{"compound": "B1 PbS", "system": "+3% [110] uniaxial strain", "experiment": "unstrained PbS (Fm-3m): band gap 0.4 eV (298 K)", "method": "HSEsol", "calculated E_gap [eV]": 0.50}
{"compound": "Ca2SSe", "space_group": "R-3m", "system": "+1.5% uniaxial strain along [0001]", "method": "PET-MAD-S 1.6 (machine-learned potential)", "volume per atom [Å³/atom]": 24.9}
{"compound": "Br₃ClCuRb₂", "space_group": "Amm2, #38", "method": "GGA-PBEsol", "remark": "not the ground state", "minimum optical phonon frequency ω_min at the Γ point (imaginary modes negative) [cm-1]": 43.40}
{"compound": "damiaoite (In₂Pt)", "system": "+1.5% [110] uniaxial strain", "method": "WC+SOC", "calculated E_gap [eV]": 0.00}
{"compound": "Mg3BN3", "space_group": "P4/mmm", "system": "+2% uniaxial strain along [001]", "method": "GGA-PBEsol", "minimum optical phonon frequency ω_min at the Γ point (imaginary modes negative) [cm-1]": 153.2}
{"compound": "intermetallic CaZn₂AlGa", "space_group": "F222, #22", "method": "optB86b-vdW", "density of electronic states g(E) within roughly 0.4 eV on either side of the Fermi level [states/eV per atom]": 0.346}
{"compound": "intermetallic VAgZn₂", "space_group": "P4/mmm, #123", "system": "lattice fixed to that of VAgAl₂", "method": "GGA-PBEsol", "intrinsic resistivity at 300 K [micro-ohm cm]": 24.7}
{"compound": "intermetallic Rh₇Ga", "space_group": "Fm3̄m, #225", "method": "r²SCAN+SOC", "density of electronic states g(E) within roughly 0.2 eV on either side of the Fermi level [states/eV per atom]": 1.000}
{"compound": "BiIn₃Te₆ (bismuth indium telluride)", "space_group": "R3m, #160", "method": "DFT-LDA", "remark": "doubtful: it includes the strain energy of another functional's geometry", "formation energy per atom [eV atom⁻¹]": -0.24}
{"compound": "C₂HfSi", "space_group": "Cm, #8", "method": "GGA-PBEsol", "Debye temperature derived from elastic moduli [K]": 304.8}
{"compound": "Nb₃VO₁₀ (niobium vanadium oxide)", "space_group": "Pm, #6", "method": "r²SCAN+D3(BJ)-ATM", "formation energy per atom [eV atom⁻¹]": -2.71}
{"compound": "Sr6SnGeNF", "space_group": "F-43m", "system": "on the lattice of Sr6SnPbNF", "method": "GW (G₀W₀@r²SCAN)", "calculated E_gap [eV]": 0.50}
{"compound": "Ba₆HfO₈ (barium hafnium oxide)", "space_group": "Fm3̄m, #225", "system": "at a pressure of 2 GPa", "method": "r2SCAN meta-GGA", "volume per atom [Å³/atom]": 20.3}
{"compound": "AgPtAs (silver platinum arsenide)", "space_group": "F4̄3m, #216", "method": "HSE03+SOC", "calculated E_gap [eV]": 0.00}
{"compound": "GeH₆K₂O₆", "space_group": "R3̄, #148", "system": "lattice fixed to that of K₂H₆PbO₆", "method": "HSE06+BSE", "lowest direct exciton binding energy [eV]": 1.187, "lowest bright exciton energy [eV]": 4.835, "RI at 589 nm (incl. excitons)": 1.636}
{"compound": "In₂S₃ (indium sulfide)", "space_group": "Imm2, #44", "experiment": "In2S3 (I41/amd): electronic permittivity 6.5; In2S3 (γ, P-3m1): refractive index 2.84 (300 K, Sb-doped)", "method": "GGA-PBEsol", "remark": "doubtful", "average high-frequency dielectric constant": 6.551, "orientationally averaged refractive index in the long-wavelength limit": 2.560}
{"compound": "Cd₄MgS₄Se", "space_group": "I4̄, #82", "method": "vdW-DF3-opt2", "volume per atom [Å³/atom]": 25.5}
{"compound": "Mg3GeN", "space_group": "Pm-3m", "method": "GGA-PBEsol", "formation energy per atom [eV atom⁻¹]": -0.50}
{"compound": "AsCu₃SSe₃", "space_group": "R3m, #160", "system": "at a pressure of 2 GPa", "method": "r2SCAN meta-GGA", "relative volume change [%]": -2.627}
{"compound": "Ag2CdGeSe2Te2", "space_group": "C2", "system": "-0.5% uniaxial strain along [010]", "method": "GGA-PBEsol", "remark": "without LO-TO splitting", "highest-frequency Γ mode without LO–TO splitting [cm-1]": 248}
{"compound": "wurtzite ZnO", "space_group": "P63mc", "system": "-1% uniaxial strain along [11-20]", "method": "PET-OMat-S (machine-learned potential)", "strain energy Es [meV atom⁻¹]": 0.426, "uniaxial tensile stress (negative in compression) [GPa]": -1.161}
{"compound": "Sc₄InAl₃N₈ (scandium indium aluminum nitride)", "space_group": "R3m, #160", "method": "HSE06 hybrid DFT", "average electron effective mass [m_0]": 0.44}
{"compound": "LiK₂AgO₂ (lithium potassium silver oxide)", "space_group": "I4/mmm, #139", "method": "GGA-PBEsol", "average electron effective mass [m_0]": 1.01}
{"compound": "intermetallic Al₃Zr", "space_group": "P4/mmm, #123", "experiment": "Al3Zr (tetragonal, I4/mmm): band gap 0 eV (a metal, no gap)", "method": "r²SCAN-L", "calculated E_gap [eV]": 0.00}